First-principles data

- CsNO3 in Pnma: r2SCAN+rVV10 formation energy -1.1 eV/atom [observed: CsNO3 (P31): formation enthalpy = -118.11 kcal/mol (298 K)]
- Cs$_{6}$Ta$_{5}$NbBrF$_{35}$ in P1, no. 1: DFT-HSE06 calculated band gap 5.0 eV
- ordered Mg$_{0.75}$Zn$_{0.25}$Se in Pmn2$_{1}$, no. 31: r2SCAN+rVV10 volume 25 Å³/atom
- Co$_{16}$Ni$_{13}$ in I$\bar{4}$3m, no. 217: DFT-r2SCAN formation energy 0.1 eV/atom